HSE06 predicts that Ge$_{\mathrm{Ga}}$–C$_{\mathrm{O}}$ in beta-gallia (charge 0, spin 1/2, on the Ga site with 4 O at a mean 1.84 Å and the O site with 3 Ga at a mean 1.87 Å, about C1 symmetry, nucleus: Ga with 3 O at 1.85 to 1.90 Å and 1 C at 1.89 Å, 1.89 Å from the atom with the most spin) (remark: the isotropic part lacks core polarization) has a gallium-69 hyperfine parameter along the principal axis of weakest coupling of -159 MHz, an intermediate-magnitude principal value of the ⁶⁹Ga hyperfine tensor of -173 MHz and a largest-magnitude principal value of the ⁶⁹Ga hyperfine tensor of -177 MHz.

HSE06 gives interstitial Ru in wurtzite GaN (P63mc) (charge +1, spin 1/2, about Cs symmetry, nucleus: Ga with 4 N at 1.94 to 1.95 Å, 4.12 Å from the atom with the most spin, mean of 2 alike) (remark: this charge is never the stable one; the isotropic part lacks core polarization) a gallium-69 hyperfine parameter along the principal axis of weakest coupling of 26.9 MHz, an intermediate-magnitude principal value of the ⁶⁹Ga hyperfine tensor of 27.0 MHz and a largest-magnitude principal value of the ⁶⁹Ga hyperfine tensor of 29.7 MHz.

HSE06 gives interstitial N in InGaZnO4 (P2/m) (Ga and Zn ordered in rows, charge 0, spin 1/2, about Cs symmetry, nucleus: Ga with 1 N at 1.91 Å and 4 O at 1.93 to 1.94 Å, 1.91 Å from the atom with the most spin) (remark: the isotropic part lacks core polarization) a gallium-69 hyperfine parameter along the principal axis of weakest coupling of -110 MHz, an intermediate-magnitude principal value of the ⁶⁹Ga hyperfine tensor of -115 MHz and a largest-magnitude principal value of the ⁶⁹Ga hyperfine tensor of -118 MHz.